Calculations on the reaction Ru(C2H5)Cp(CO)2* + O* → Ru(CH3CH)Cp(CO)2* + OH* on Ru(0001) with rev-vdW-DF2 yield a C-H distance in the transition state (breaking bond) of 1.48 Å, a H-O distance in the transition state (forming bond) of 1.33 Å, a magnitude of the transition state's imaginary frequency (rigid slab) of 1461 cm-1, a net Bader charge on the adsorbate in the transition state of -1.50 e and a zero-point correction to the forward barrier of -0.21 eV.
With rev-vdW-DF2, we obtain for the elementary step cyclo[C(CHCH3)CHCHCHCH]* + O* -> cyclo[C(CHCH2)CHCHCHCH]* + OH* on the Rh(111) surface a C-H distance in the transition state (breaking bond) of 1.41 Å, a H-O distance in the transition state (forming bond) of 1.31 Å, a magnitude of the transition state's imaginary frequency (rigid slab) of 1525 cm-1, a net Bader charge on the adsorbate in the transition state of -0.81 e and a zero-point correction to the forward barrier of -0.17 eV.
Calculations on CH3C(CH2)CH2* + O* → CH3C(CH)CH2* + OH* on Mo(110) with rev-vdW-DF2 yield a C-H distance in the transition state (breaking bond) of 1.55 Å, a H-O distance in the transition state (forming bond) of 1.22 Å, a magnitude of the transition state's imaginary frequency (rigid slab) of 1428 cm-1, a net Bader charge on the adsorbate in the transition state of -1.82 e and a zero-point correction to the forward barrier of -0.13 eV.
With rev-vdW-DF2, we obtain for the reaction CH3CH(CH3)OH* → CH3CH(CH2)OH* + H* on Ir(111) precovered with 11.6 F per nm² (1.03 nm² cell) a C-H distance in the transition state (breaking bond) of 1.59 Å, a magnitude of the transition state's imaginary frequency (rigid slab) of 801 cm-1, a net Bader charge on the adsorbate in the transition state of 0.44 e and a zero-point correction to the forward barrier of -0.11 eV.